Q: What does DD-RSH-CAM give for Ge-site vanadium in rhombohedral germanium telluride?
A: The nearest-neighbour V–Te distance, charge state 0 is 2.88 Å and the off-center displacement of V (charge state 0) is 0.22 Å.

Q: What does DD-RSH-CAM give for Sb-site vanadium in α-antimony(III) telluride (remark: this charge state isn't settled)?
A: The nearest-neighbour V–Te distance, charge state -1 is 2.90 Å and the off-center displacement of V (charge state -1) is 0.22 Å.